DFT results

| compound | case | theory | remark | thermodynamic threshold (T = 0 K) [eV] |
|---|---|---|---|---|
| the gas-phase dissociative electron attachment e⁻ + SiF2ClI → SiF2Cl + I⁻ | - | r²SCAN-D4//ωB97X-D3(BJ) | not checked against measurements | 0.19 |
| gas-phase dissociative ionization e⁻ + nHexNH2 → CH3CH2CH2CH2CH2CHNH2 + H⁺ + 2 e⁻ | parent molecule: hexylamine | r²SCAN-D4//ωB97X-D3(BJ) | - | 17.25 |
| gas-phase dissociative ionization e⁻ + HfI(NMe2)3 → HfI(NMe2)2⁺ + NMe2 + 2 e⁻ | - | PBE0-D3(BJ)//ωB97X-D3(BJ) | not checked against measurements | 10.04 |
| gas-phase DI channel e⁻ + In(O)H → 2e⁻ + InH⁺ + O | - | r²SCAN-D4//ωB97X-D3(BJ) | not checked against measurements | 11.46 |
| gas-phase dissociative electron attachment e⁻ + Hf(SiMe3)Cl3 → Hf(SiMe3)Cl2⁻ + Cl | - | r²SCAN-D4//ωB97X-D3(BJ) | not checked against measurements; a ground state's spin is unsure | 4.36 |
| the gas-phase ion-pair formation e⁻ + Mo(O)MeCl → MoOCl⁺ + CH3⁻ + e⁻ | - | B2GP-PLYP-D3(BJ)//ωB97X-D3(BJ) | not checked against measurements | 11.06 |
| gas-phase DI channel e⁻ + MoOS2 → 2e⁻ + MoOS⁺ + S | - | PBE0-D3(BJ)//ωB97X-D3(BJ) | not checked against measurements | 12.50 |
| electron-impact fragmentation of MoH5 gas into a rearranged MoH4⁺ cation and the atomic anion H⁻ | - | r²SCAN-D4//ωB97X-D3(BJ) | not checked against measurements | 9.50 |